First-principles data

r²SCAN+rVV10 gives Cs₂Nb₃Tc₃Te₆ in P6̄ a net magnetic moment μ of 0.00 μB per atom. r²SCAN gives Mn5Ge3N8 in P2221 a net magnetic moment μ of 0.19 μB per atom. r²SCAN gives NaBaFe₂O₆ in P1 a volume of 11.8 Å3/atom. r²SCAN gives Sr3Mo2O5N2 in I4/mmm a volume of 13.7 Å3/atom. r²SCAN gives Mg₃CuAu₂In₃ in P6̄2m a calculated band gap of 0.00 eV. r²SCAN+U predicts that CuCoO(PO₄) in Imma has a net magnetic moment μ of 0.12 μB per atom. r²SCAN+U predicts that RbKMnAl₄O₉ in Cm has a maximum on-site magnetic moment of 2.62 μB, a magnetic polarization J of 0.00 T and an energy gain of the FM state over the most stable alternative spin configuration of -2 meV per magnetic atom. r²SCAN+U predicts that Na₃Mo₂Br₉ in Cm has a heat of formation of -1.25 eV per atom. r²SCAN gives EuAl2S4 in Cccm (remark: the magnetic order is undecided) a maximum on-site magnetic moment of 6.90 μB, a magnetic polarization J of 0.50 T and an energy gain of the FM state over the most stable alternative spin configuration of 0.0 meV per magnetic atom. r²SCAN+rVV10 predicts that dolomite-type BaTi(BO₃)₂ has a bulk modulus B_0 of 111 GPa. r²SCAN gives Zr₅RuSn₂ in I4/mcm a heat of formation of -0.53 eV per atom. r²SCAN gives LiTlS₂ in Pna2₁ a net magnetic moment μ of 0.00 μB per atom. HSE06 predicts that Ag₂PdF₆ in P3̄1m has a calculated band gap of 2.26 eV. r²SCAN predicts that KTlS in P6₃/mmc has a net magnetic moment μ of 0.00 μB per atom. r²SCAN+rVV10 gives ThI₃F in C2/m a ρ_calc of 5.57 g/cc, a formation energy ΔE_cp relative to the most competing phases of 76 meV atom⁻¹ and an E_coh of 4.41 eV per atom. r²SCAN predicts that LaTiO2N in I212121 has a ρ_calc of 6.29 g/cc, a formation energy ΔE_cp relative to the most competing phases of -17 meV atom⁻¹ and an E_coh of 6.81 eV per atom.